Simulation summary

## Pt₁₂Zn₃Al intermetallic [P4/mmm, No. 123]
DFT (r2SCAN) results
calculated Eg^SOC: 0.00 eV

## yttrium palladium germanide (YPd₃Ge₂) [P6₃/mmc, No. 194]
DFT (r2SCAN) results
real relative permittivity (n² − k²) at 633 nm: -7.3
imaginary part of the dielectric function at 633 nm: 11